Q: What does r2SCAN with HSE06 band edges give for a Ta antisite on the Nb site (TaNb) in Li2TaNbO6 in R3, no. 146 (in the growth regime where the defect forms most readily) (remark: further charges may be stable)?
A: The formation energy ΔE_f with the Fermi level at the center of the bandgap is -0.04 eV.

Task: estimate the r2SCAN result for CsIrO4 in I41/a.
Answer: magnitude of e²qQ/h at the Ir site 48.3 MHz and highest NQR transition frequency for Ir 24.1 MHz

Task: estimate the r2SCAN + spin-orbit coupling result for MnAu2Zn3 in Cmmm, no. 65.
Answer: orbital magnetic moment of manganese with spins along the a axis 0.008 μB, orbital magnetic moment of gold with spins along the a axis 0.023 μB and orbital magnetic moment of manganese with spins along c 0.003 μB

Task: estimate the r2SCAN with HSE06 band edges result for an Al antisite on the Hf site (AlHf) in Ca2Al2Hf2O9 in Pbcn, no. 60 (in the growth regime where the defect forms most readily).
Answer: formation energy ΔE_f with the Fermi level at the center of the bandgap 0.14 eV

Task: estimate the GW (G₀W₀@HSE06) result for Ba3Cu2Zn2As4 in P-3m1, no. 164.
Answer: calculated minimum direct energy gap 0.65 eV

Task: estimate the r2SCAN + spin-orbit coupling result for Mg3MnNi8 in R3m, no. 160.
Answer: MAE per unit volume -0.024 MJ/m³ and magneto-crystalline anisotropy energy E_MCA -0.0045 meV per magnetic atom

Q: What does r2SCAN with HSE06 band edges give for an O vacancy (VO) in CaP4O11 in Cmce, no. 64 (Wyckoff site 16g, x = 0.13, y = 0.15, z = 0.6) (remark: further charges may be stable)?
A: The zero-phonon line for electron capture in charge state +2 is 5.64 eV.

Q: What does r2SCAN+rVV10 give for C10H10CoN4O4 in P21/c?
A: The average partial charge on cobalt by Bader partitioning is 1.44 e, the average partial charge on carbon by Bader partitioning is 0.78 e, the average partial charge on oxygen by Bader partitioning is -1.27 e, the average partial charge on nitrogen by Bader partitioning is -1.33 e and the average partial charge on hydrogen by Bader partitioning is 0.12 e.